Crystal, Symmetry, Case, Functional, Remark, Result
Si2N2O, Cmc21, "vacancy of N next to a vacancy of Si, charge 0, spin 1/2, about C1 symmetry, nucleus: Si with 2 O at 1.64 to 1.66 Å and 2 N at 1.76 to 1.80 Å, part of the defect, 3.3 Å from the atom with the most spin", PBEsol on HSE06 geometries, -, integrated spin magnetization in the atom's Voronoi volume 0.000 electrons
clean (110) surface of molybdenum, -, "surface Mo atom (bonded to 10 Mo, and to F and B of the adsorbate; 0.1 Å above the adsorbate-free surface's top heavy atom; one of 3 alike) beside intact adsorbed BF3, coverage 0.89 × 10¹⁴ cm⁻²", r2SCAN on r2SCAN+rVV10 geometries, -, ground-state q_Bader(Mo) 0.20 e; q_Bader(Mo) with the core hole (hole charge included) -0.24 e; range (max − min) of Mo 3d5/2 shifts over like atoms in the initial-state approximation 0.15 eV
La substituting for Hf at the 180° domain wall on (110) in ferroelectric orthorhombic (Pca2_1) Hf0.5Zr0.5O2, -, "with the tetragonal pattern reversed and the polar layers in register, cations ordered in planes that alternate along c, charge -1, defect at (0, 0, 0) of the non-polar parent's cell, one defect per 74 Å² of wall", r2SCAN on r2SCAN+rVV10 geometries, "not checked against measurements; uncorrected for its images' field, which can attract the wall", abs(E_domain 1 − E_domain 2) of the defect 0.002 eV
bare Cu(111), -, "inhibitor layer of octylphosphonic acid (bound by OctPO3H2 → PC8H18O3* + ½ H2), 1.48 nm² cell", RPBE//r2SCAN+rVV10, r2SCAN+rVV10 missed its lab check on layers' densities and losses, "ΔE_rxn per added molecule, 0 → 0.7 nm⁻² 0.80 eV; ΔE_rxn per added molecule, 0.7 → 1.3 nm⁻² 0.66 eV; ΔE_rxn per added molecule, 1.3 → 2 nm⁻² 0.93 eV; ΔE_rxn per added molecule, 2 → 2.7 nm⁻² -0.08 eV; ΔE_rxn per added molecule, 2.7 → 3.4 nm⁻² 0.53 eV; ΔE_rxn per added molecule, 3.4 → 4 nm⁻² 1.24 eV"
hexagonal ZrB2, "P6/mmm, hexagonal", Mo in an interstitial position, r2SCAN, not checked against measurements; may not be converged with the cell's size; it pushes an atom of B off its site, heat of solution of Mo from bulk molybdenum 12.11 eV
amorphous In-Ga-Zn oxide (In:Ga:Zn = 1:3:6), -, "O atom (bonded to 1 In, 1 Ga and 2 Zn; 3.43 Å from the defect) at an O vacancy holding one H (charge +1; as H on metal; the missing O was bonded to 2 Ga and 1 Zn; nearest metals Ga at 1.8 Å, Zn at 2.3 Å, Ga at 2.3 Å, Zn at 3.1 Å and Ga at 3.1 Å)", HSE06 on r2SCAN geometries, such values missed their lab check; a learned potential made the glass, NQCC C_Q for ¹⁷O -2.64 MHz
cubic Co, "Fm-3m, cubic", "unsupported Ø 0.61 nm nanowire with [110] axial orientation, made, 7 atoms per unit cell", PBEsol, -, average bond length change upon relaxation from the ideal cut -2.3 %; maximum internuclear distance across the wire 4.7 Å
stack of fcc copper (111) topped by C49-phase HfSi2 (001), -, "stack order bottom → top, 19:4 coincidence-lattice match, strained by at most 1.9%, twist angle 1° between consecutive crystals' close-packed rows", PBEsol, the same calculation in r2SCAN missed its lab check; an idealized interface, work of adhesion between lower Cu and upper HfSi2 2.60 J m⁻²
amorphous InGaZnO4, -, "Ga atom (bonded to 4 O; 3.63 Å from the defect) at interstitial H (charge -1; as H on metal; nearest metals In at 1.7 Å, Ga at 1.9 Å, Ga at 2.9 Å, In at 3.4 Å and In at 3.5 Å)", HSE06 on r2SCAN geometries, such values missed their lab check; a learned potential made the glass; usually not the lowest form at this charge, ⁷¹Ga NMR quadrupolar coupling parameter C_Q 16.6 MHz
interstitial F at the (131) twin grain boundary in C54-phase TiSi2, -, "0.73 nm² of boundary area per solute atom, cell axes in order of increasing length a, b, c", r2SCAN, not checked against measurements, "change in Griffith work of interfacial separation per solute atom (Rice-Wang, negative if embrittling), solute kept at the site where cleavage finds it -2.58 eV; ΔW_sep per unit area, no solute redistribution after cleavage -0.57 J m⁻²; free-surface segregation energy from an interstitial site in bulk TiSi2 (negative if bound), solute left where the cleavage finds it -3.59 eV"
dissociative ionization of gas-phase AlFCl2 by electron impact to give AlCl2⁺ + F + 2e⁻, -, -, CCSD(T)//ωB97X-D3(BJ), not checked against measurements, thermochemical threshold at 0 K 14.49 eV
amorphous SiO2 bearing 4.1 OH groups per square nanometer, -, "B atom (in BCl2; bonded to 2 Cl, and to O of the surface) of the adsorbed product of the step O-H* + BCl3 → O-BCl2* + HCl, coverage 0.69 × 10¹⁴ cm⁻²", PBEsol ΔSCF on r2SCAN+rVV10 geometries, "its lab check passed, but had no case like this; one small patch, and a learned potential made the glass; the surface is metastable, as it has a lower form; the product may have lower forms", "B 1s binding energy (referenced to the vacuum level of the adsorbate-free surface, calibrated to one measured line) 199.31 eV"